Simulation summary

Crystal  Symmetry  Functional  Bulk modulus [GPa]
cubic TaCuBa$_2$O$_6$  Fm-3m, cubic  DFT (r2SCAN)  152